formula, symmetry, theory, remark, hole conductivity effective mass (directional harmonic mean) [m0]
C₈H₉ClN₂O₃, "P-1, #2", r2SCAN+D4, doubtful, 4.132
tetragonal perovskite barium metatitanate, -, rev-vdW-DF2, -, 1.166